{"compound": "LiCa2Mg3Au6", "space_group": "Cmmm", "method": "optB88-vdW", "remark": "doubtful: it includes the strain energy of another functional's geometry", "ΔH_mix relative to CaMgAu2 (P4/mmm) and LiMgAu2 (P4/mmm) [meV atom⁻¹]": 14.52}